First-principles data

We ran r²SCAN+SOC on holes in BiSnBS4 (P21, #4) and found that its thermopower S with 1e+18 carriers/cm³ at 600 K is 644 uV/K, its thermopower S with 1e+19 carriers/cm³ at 600 K is 446 uV/K, its thermopower S with 1e+20 carriers/cm³ at 600 K is 249 uV/K and its thermopower S with 1e+21 carriers/cm³ at 600 K is 72 uV/K.